Computed values

When As2 Ir3 La2 Ni1 P2 [P2, no. 3] (m/n superlattice, m = 2, n = 2) is calculated with r2SCAN, the mean bond length at the P site for 4-fold coordination is 2.368 Å and the mean bond length at the As site for 4-fold coordination is 2.517 Å.